First-principles data

* Ag2BiO3 (Pnna), r2SCAN structure, axes a < b < c: HSE06 + Boltzmann transport with a constant mean free path (remark: not checked against measurements; its Fermi surface is small, so slight doping could change this greatly) orbital contribution to the transverse MR ratio (3-axis avg., B·λ = 100 T·nm) 8.8 %, orbital contribution to the transverse MR ratio (3-axis avg., B·λ = 1000 T·nm) 230 %, longitudinal orbital MR (three-axis average, field × mean free path = 100 T nm) 5.5 %, longitudinal orbital MR (three-axis average, field × mean free path = 1000 T nm) 48 %
* LiMg$_{2}$Tl (Fm$\bar{3}$m, No. 225), r2SCAN-relaxed structure: r2SCAN + spin-orbit coupling + Boltzmann transport with a constant mean free path (remark: not checked against measurements; the lattice has imaginary phonons at 295 K in one or more functionals) orbital contribution to the transverse MR ratio (3-axis avg., B·λ = 100 T·nm) 1.9 %, orbital contribution to the transverse MR ratio (3-axis avg., B·λ = 1000 T·nm) 64 %, longitudinal orbital MR (three-axis average, field × mean free path = 100 T nm) 1.0 %, longitudinal orbital MR (three-axis average, field × mean free path = 1000 T nm) 27 %
* spinel CuCo$_{2}$S$_{4}$, r2SCAN-relaxed structure: HSE06 + Boltzmann transport with a constant mean free path (remark: not checked against measurements) orbital contribution to the transverse MR ratio (3-axis avg., B·λ = 100 T·nm) 0.046 %, orbital contribution to the transverse MR ratio (3-axis avg., B·λ = 1000 T·nm) 1.4 %, longitudinal orbital MR (three-axis average, field × mean free path = 100 T nm) 0.025 %, longitudinal orbital MR (three-axis average, field × mean free path = 1000 T nm) 0.57 %
* Hf$_{2}$Pd$_{2}$In (P4/mbm, No. 127), r2SCAN-relaxed structure: HSE06 + Boltzmann transport with a constant mean free path (remark: not checked against measurements) orbital contribution to the transverse MR ratio (3-axis avg., B·λ = 100 T·nm) 1.6 %, orbital contribution to the transverse MR ratio (3-axis avg., B·λ = 1000 T·nm) 40 %, longitudinal orbital MR (three-axis average, field × mean free path = 100 T nm) 1.5 %, longitudinal orbital MR (three-axis average, field × mean free path = 1000 T nm) 27 %
* V$_{3}$Co (Pm$\bar{3}$n, No. 223), r2SCAN-relaxed structure: PBEsol + Boltzmann transport with a constant mean free path (remark: not checked against measurements) orbital contribution to the transverse MR ratio (3-axis avg., B·λ = 100 T·nm) 0.97 %, orbital contribution to the transverse MR ratio (3-axis avg., B·λ = 1000 T·nm) 24 %, longitudinal orbital MR (three-axis average, field × mean free path = 100 T nm) 0.47 %, longitudinal orbital MR (three-axis average, field × mean free path = 1000 T nm) 4.7 %
* In$_{4}$PbBi$_{3}$ (I4/mcm, No. 140), r2SCAN-relaxed structure: r2SCAN + spin-orbit coupling + Boltzmann transport with a constant mean free path (remark: not checked against measurements; without dispersion, so weakly bound layers or chains may lie too far apart) orbital contribution to the transverse MR ratio (3-axis avg., B·λ = 100 T·nm) 5.6 %, orbital contribution to the transverse MR ratio (3-axis avg., B·λ = 1000 T·nm) 120 %, longitudinal orbital MR (three-axis average, field × mean free path = 100 T nm) 2.4 %, longitudinal orbital MR (three-axis average, field × mean free path = 1000 T nm) 32 %
* Rb$_{3}$Cu$_{8}$Se$_{6}$ (C2/m, No. 12), relaxed using the r2SCAN functional, b the shortest axis and a the longest: r2SCAN + Boltzmann transport with a constant mean free path (remark: not checked against measurements) orbital contribution to the transverse MR ratio (3-axis avg., B·λ = 100 T·nm) 2.5 %, orbital contribution to the transverse MR ratio (3-axis avg., B·λ = 1000 T·nm) 59 %, longitudinal orbital MR (three-axis average, field × mean free path = 100 T nm) 2.2 %, longitudinal orbital MR (three-axis average, field × mean free path = 1000 T nm) 42 %
* La2Zn17 (R-3m), r2SCAN structure: r2SCAN + spin-orbit coupling + Boltzmann transport with a constant mean free path (remark: not checked against measurements) orbital contribution to the transverse MR ratio (3-axis avg., B·λ = 100 T·nm) 4.0 %, orbital contribution to the transverse MR ratio (3-axis avg., B·λ = 1000 T·nm) 100 %, longitudinal orbital MR (three-axis average, field × mean free path = 100 T nm) 2.1 %, longitudinal orbital MR (three-axis average, field × mean free path = 1000 T nm) 28 %
* TlMo$_{3}$Te$_{3}$ (P6$_{3}$/m, No. 176), r2SCAN-relaxed structure: HSE06 + Boltzmann transport with a constant mean free path (remark: not checked against measurements; without dispersion, so weakly bound layers or chains may lie too far apart; its Fermi surface is small, so slight doping could change this greatly; this method found a gap on its coarse mesh, which may be false) orbital contribution to the transverse MR ratio (3-axis avg., B·λ = 100 T·nm) 0.72 %, orbital contribution to the transverse MR ratio (3-axis avg., B·λ = 1000 T·nm) 56 %, longitudinal orbital MR (three-axis average, field × mean free path = 100 T nm) 0.48 %, longitudinal orbital MR (three-axis average, field × mean free path = 1000 T nm) 30 %
* L12 YIn$_{3}$, r2SCAN-relaxed structure: r2SCAN + spin-orbit coupling + Boltzmann transport with a constant mean free path (remark: not checked against measurements) orbital contribution to the transverse MR ratio (3-axis avg., B·λ = 100 T·nm) 1.6 %, orbital contribution to the transverse MR ratio (3-axis avg., B·λ = 1000 T·nm) 37 %, longitudinal orbital MR (three-axis average, field × mean free path = 100 T nm) 1.1 %, longitudinal orbital MR (three-axis average, field × mean free path = 1000 T nm) 22 %
* BaPdAs (P$\bar{6}$m2, No. 187), r2SCAN-relaxed structure: HSE06 + Boltzmann transport with a constant mean free path (remark: not checked against measurements; without dispersion, so weakly bound layers or chains may lie too far apart) orbital contribution to the transverse MR ratio (3-axis avg., B·λ = 100 T·nm) 0.29 %, orbital contribution to the transverse MR ratio (3-axis avg., B·λ = 1000 T·nm) 21 %, longitudinal orbital MR (three-axis average, field × mean free path = 100 T nm) 0.15 %, longitudinal orbital MR (three-axis average, field × mean free path = 1000 T nm) 4.9 %
* BaAu$_{2}$Sn$_{2}$ (P4/nmm, No. 129), r2SCAN-relaxed structure: r2SCAN + spin-orbit coupling + Boltzmann transport with a constant mean free path (remark: not checked against measurements) orbital contribution to the transverse MR ratio (3-axis avg., B·λ = 100 T·nm) 2.9 %, orbital contribution to the transverse MR ratio (3-axis avg., B·λ = 1000 T·nm) 64 %, longitudinal orbital MR (three-axis average, field × mean free path = 100 T nm) 1.3 %, longitudinal orbital MR (three-axis average, field × mean free path = 1000 T nm) 17 %
* Zr2Ni2Sn (P42/mnm), r2SCAN structure: PBEsol + Boltzmann transport with a constant mean free path (remark: not checked against measurements) orbital contribution to the transverse MR ratio (3-axis avg., B·λ = 100 T·nm) 3.0 %, orbital contribution to the transverse MR ratio (3-axis avg., B·λ = 1000 T·nm) 82 %, longitudinal orbital MR (three-axis average, field × mean free path = 100 T nm) 1.1 %, longitudinal orbital MR (three-axis average, field × mean free path = 1000 T nm) 21 %
* L12 TiPt$_{3}$, r2SCAN-relaxed structure: r2SCAN + Boltzmann transport with a constant mean free path (remark: not checked against measurements) orbital contribution to the transverse MR ratio (3-axis avg., B·λ = 100 T·nm) 2.5 %, orbital contribution to the transverse MR ratio (3-axis avg., B·λ = 1000 T·nm) 73 %, longitudinal orbital MR (three-axis average, field × mean free path = 100 T nm) 0.36 %, longitudinal orbital MR (three-axis average, field × mean free path = 1000 T nm) 5.9 %
* theta-TaN (P-6m2), r2SCAN structure: PBEsol + Boltzmann transport with a constant mean free path (remark: not checked against measurements; its Fermi surface is small, so slight doping could change this greatly) orbital contribution to the transverse MR ratio (3-axis avg., B·λ = 100 T·nm) 1.7 %, orbital contribution to the transverse MR ratio (3-axis avg., B·λ = 1000 T·nm) 140 %, longitudinal orbital MR (three-axis average, field × mean free path = 100 T nm) 0.032 %, longitudinal orbital MR (three-axis average, field × mean free path = 1000 T nm) 0.58 %
* Hf3Nb2Ga3 (P63/mcm), r2SCAN structure: LAK + Boltzmann transport with a constant mean free path (remark: not checked against measurements) orbital contribution to the transverse MR ratio (3-axis avg., B·λ = 100 T·nm) 3.1 %, orbital contribution to the transverse MR ratio (3-axis avg., B·λ = 1000 T·nm) 62 %, longitudinal orbital MR (three-axis average, field × mean free path = 100 T nm) 1.5 %, longitudinal orbital MR (three-axis average, field × mean free path = 1000 T nm) 23 %